Formula & System & Method & Remark & Result \\
\hline
a-SiO2 with a surface OH coverage of 4.1 per nm² & reaction O-H* + Ru(tmm)(CO)3 → O-Ru(CO)3(tmm·H)* (Ru(tmm)(CO)3 = tricarbonyl(trimethylenemethane)ruthenium) at a full inhibitor layer of butyl(dimethylamino)dimethylsilane (bound by SiMe2(nBu)(NMe2) + H* → SiC6H15* + C2H7N; 2.1 per nm²), 1.45 nm² of surface per supercell & rev-vdW-DF2//r²SCAN+rVV10 & not checked against measurements; from a constrained structure, not a true saddle; one patch of a glass that a learned potential made; the slab has a lower form & ΔE_TS (vs. separated reactants) 1.12 eV; activation barrier from the adsorbed state 1.51 eV; TS energy on the inhibited surface relative to that on the uninhibited surface, each at its best site 0.88 eV \\
amorphous Si3N4 with 4.3 NH2 and 4.3 NH per nm² & reaction [C11H19O2]* + Ru(tmm)(CO)3 → [C11H19O2]Ru(tmm)(CO)2* + CO (Ru(tmm)(CO)3 = tricarbonyl(trimethylenemethane)ruthenium) at a full inhibitor layer of 2,2,6,6-tetramethyl-3,5-heptanedione (enol) (bound by Hthd + NH2* → C11H19O2* + NH3; 1.7 per nm²), less one molecule per cell,, 1.16 nm² cell & r²SCAN+rVV10 & not checked against measurements; an unconfirmed saddle; its edge-sharing tetrahedra may be unusually reactive; one patch of a glass that a learned potential made; the reference layer relaxed to a lower form; the slab has a lower form & ΔE_TS (vs. separated reactants) 1.51 eV; activation barrier from the adsorbed state 2.28 eV \\
clean (110) surface of tungsten & reaction SiH2(NEt2)2 → SiH(NEt2)2* + H* (SiH2(NEt2)2 = bis(diethylamino)silane) at a full inhibitor layer of aniline (bound by aniline → C6H6N* + ½ H2; 2.0 per nm²), 1.48 nm² of surface per supercell & r²SCAN+rVV10 & not checked against measurements; from a constrained structure, not a true saddle & ΔE_TS (vs. separated reactants) -2.27 eV; TS energy on the inhibited surface relative to that on the uninhibited surface, each at its best site 1.69 eV \\
clean (0001) surface of ruthenium & reaction MoO2Cl2 → MoO2Cl* + Cl* at a full inhibitor layer of 3-hexyne (bound by hexyne → C6H9* + ½ H2; 3.2 per nm²), less one molecule per cell,, 1.57 nm² of surface per supercell & rev-vdW-DF2//r²SCAN+rVV10 & not checked against measurements; the top may be a constrained point on the way into the layer & ΔE_TS (vs. separated reactants) -0.30 eV \\